DFT results

According to rev-vdW-DF2, the reaction Al(hfac)(CH3)* → Al(CH3)* + hfac* on Rh(111) (hfac: hexafluoroacetylacetonate) has a breaking Al-O bond distance at the TS of 2.91 Å, a magnitude of the imaginary vibrational wavenumber at the saddle point, slab kept rigid of 80 cm^-1, a transition-state net Bader charge of the adsorbate of 0.13 e and a ΔE_ZPE‡ for the forward reaction of -0.05 eV.
At the rev-vdW-DF2 level, Al(N(CH3)2)2(acac)* dissociation into Al(N(CH3)2)2* and acac* on Al/Rh-terminated RhAl(110) (acac: acetylacetonate) (remark: the saddle has no imaginary mode on a rigid slab; the barrier may be too low, as DFT didn't follow the whole path; a much lower path may exist) shows a breaking Al-O bond distance at the TS of 2.26 Å, a transition-state net Bader charge of the adsorbate of -0.81 e and a ΔE_ZPE‡ for the forward reaction of -0.07 eV.
According to rev-vdW-DF2, ligand dissociation AlH(acac)* → acac* + AlH* on the (110) facet of Mo (acac: acetylacetonate) (remark: DFT didn't follow the whole path) has a breaking Al-O bond distance at the TS of 2.89 Å, a magnitude of the imaginary vibrational wavenumber at the saddle point, slab kept rigid of 64 cm^-1, a transition-state net Bader charge of the adsorbate of -1.16 e and a ΔE_ZPE‡ for the forward reaction of 0.00 eV.
According to rev-vdW-DF2, acac ligand loss from Al(acac)* to give Al* + acac* on Ru(10-11) (acac: acetylacetonate) (remark: the barrier may be too low, as DFT didn't follow the whole path) has a breaking Al-O bond distance at the TS of 3.23 Å, a magnitude of the imaginary vibrational wavenumber at the saddle point, slab kept rigid of 45 cm^-1, a transition-state net Bader charge of the adsorbate of -0.15 e and a ΔE_ZPE‡ for the forward reaction of -0.06 eV.
At the rev-vdW-DF2 level, the reaction Al(CH3CH(CH3)O)* → Al* + CH3CH(CH3)O* on Al-terminated γ-TiAl(110) (remark: the saddle has no imaginary mode on a rigid slab) shows a breaking Al-O bond distance at the TS of 3.00 Å, a transition-state net Bader charge of the adsorbate of -1.49 e and a ΔE_ZPE‡ for the forward reaction of -0.02 eV.
At the rev-vdW-DF2 level, the reaction Al(dmap)(CH3)2* → Al(CH3)2* + dmap* on Al-terminated θ-CuAl2(001) (dmap: 1-dimethylamino-2-propoxide) shows a breaking Al-O bond distance at the TS of 2.88 Å, a magnitude of the imaginary vibrational wavenumber at the saddle point, slab kept rigid of 97 cm^-1, a transition-state net Bader charge of the adsorbate of -0.77 e and a ΔE_ZPE‡ for the forward reaction of -0.02 eV.